KRb5Ag2Br4 (C2/m), -0.75% uniaxial strain along [100] by PBEsol → calculated bandgap energy 1.96 eV
C9H5N (P-1, #2), +1.5% biaxial strain in the (001) plane, other dimensions held by HSE06+D3(BJ) → calculated bandgap energy 3.84 eV
intermetallic FeRhPtNi (Pmmm, #47) by OFR2 → calculated bandgap energy 0.00 eV
cesium manganese fluoride CsMnF6 (R-3m, #166) by mTASK → calculated bandgap energy 0.00 eV
PbCuSeF (P4/nmm) by TASK → calculated bandgap energy 1.66 eV
ScZn2SbO6 (R3) by TASK → calculated bandgap energy 4.11 eV
cobalt germanide Co3Ge (Fm-3m, #225) by PBEsol+SOC → calculated bandgap energy 0.00 eV
intermetallic MoNi8 (I4/mmm, #139) by PBEsol → calculated bandgap energy 0.00 eV
platinum silicide Pt2Si3 (P6_3/mmc, #194), at 4 GPa by M06-SX → calculated bandgap energy 0.00 eV
C2H5F6N2As (P21/c) by HSE06+D3 → calculated bandgap energy 7.65 eV
mercury chromite (I4_1/amd, #141), -3% biaxial strain in the (100) plane by PBEsol (remark: doubtful: the gap is so narrow that the bands may be crossed or inverted) → calculated bandgap energy 0.02 eV
wurtzite mercuric sulfide by r2SCAN+D3(BJ) → calculated bandgap energy 0.00 eV [lab value: HgS (α (trigonal)): band gap = 2.0 eV]